Computed values

Compound, Space group, Method, Remark, Magnetic moment per atom [μB per atom]
Ba3PbTe4, Pmmm, r2SCAN+rVV10, -, 0.0
distorted infinite-layer CaFeO₂, -, r2SCAN meta-GGA, -, 0.0
Nb4VS8, P63/mmc, r2SCAN meta-GGA, the magnetic order is undecided, 0.1
ThHf₃N₅, "Cmcm, orthorhombic", r2SCAN meta-GGA, -, 0.0
Cu7Zn4Ge, P-1, r2SCAN meta-GGA, -, 0.0
Cd₃TeS₂, "Cmc2₁, orthorhombic", HSE06 hybrid DFT, -, 0.0
Sc₃MoO₆, "R-3, rhombohedral", r2SCAN+U, -, 0.0
Sc₂Ni₂Si, "Immm, orthorhombic", DFT (PBEsol), -, 0.0